First-principles data

Calculations on Ge$_3$Si in P$\bar{4}$m2 with GFN1-xTB (tight binding) yield a V/N of 24 A^3/atom.